Calculated properties

According to MACE-MPA-0 (machine-learned potential), TiSi2O6 in C2 (+1% (100) biaxial strain) has an energy relative to the unstrained cell of 0.689 meV/atom and a mean in-plane stress, positive in tension of 0.705 GPa.
According to DFT (PBEsol), Ru2TiTa in P4/mmm (+4.5% shear, axes [110] and [001]) has a theoretical band gap of 0.00 eV.
At the r2SCAN meta-GGA level, NbLiSe3 in C2/c shows a density of 5.036 g/cm³, a mean distance to the nearest neighbour of 2.573 Å, a lattice constant a of 6.705 Å, a lattice constant b of 11.16 Å, a lattice constant c of 6.370 Å and a β of the conventional cell of 111.3 °.
At the DFT (PBEsol) level, Cd5Be2S7 in R3m shows a theoretical band gap of 1.29 eV.